First-principles data

monteponite (CdO), (110)-oriented surface, d_slab = 6.6 Å by BLYP (remark: doubtful) → work function 4.91 eV
ZrO2 (space group P42/nmc), Nb substituting for Zr, 1 in 8 by DFT-PBE → calculated largest eigenvalue gap in the neighborhood of the Fermi level 3.418 eV, calculated energy separation between the highest filled and lowest empty states 0.000 eV; vs experiment: undoped ZrO2 (tetragonal, P42/nmc): band gap 5.8 eV
BaPbZr2O6 (space group Pmm2), Al_{Pb}, 1/4 substitution by DFT-PBEsol → calculated largest eigenvalue gap in the neighborhood of the Fermi level 2.890 eV, calculated energy separation between the highest filled and lowest empty states 0.000 eV
HfGe2Si3N8 (space group Cm) by revTPSS → directional harmonic mean hole mass ⟨1/mh*⟩⁻¹ 0.591 mₑ
ordered Ge1.5Si1.5N4 (space group P-6), C_{N} (next to 3 Si), 12.5% C doping by RPBE (remark: doubtful) → total spin moment per cell 0.111 μB, maximum local spin moment 0.043 μB
CuBiOTe (space group P4/nmm), (100)-oriented surface, d_slab = 8.0 Å by DFT-r2SCAN → IP 3.86 eV
Au (space group Fm-3m), H_{i} (q = 0), 27-atom host supercell, chemical potentials taken from the elemental phases by r²SCAN+D3(BJ) (remark: doubtful: it includes the strain energy of another functional's geometry) → formation enthalpy 0.83 eV
Ga2Al2PN3 (space group I-42m) by PW91 (remark: doubtful) → directional harmonic mean hole mass ⟨1/mh*⟩⁻¹ 0.671 mₑ
ordered Hf0.5Zr0.5O2 (space group P21/m), (010)-oriented surface, d_slab = 7.1 Å by SevenNet-l3i5+D3(BJ) (machine-learned potential) → surface energy 1.31 J m⁻²
AlVC2 (space group P3m1), Ti_{V} (5-fold site), 1 in every 8, with +2% equibiaxial strain parallel to (0001) in the ordered crystal's frame by DFT-PBEsol → ΔE_sub -0.54 eV
La2PbSnO6 (space group R-3), Vac_{La} (q = 0), 30-atom host supercell, chemical potentials taken from the elemental phases by DFT-PBE → formation enthalpy 9.31 eV
TiMo2S4 (space group C2/m), (010)-oriented surface, d_slab = 6.3 Å by DFT-PBEsol → surface energy 1.14 J m⁻²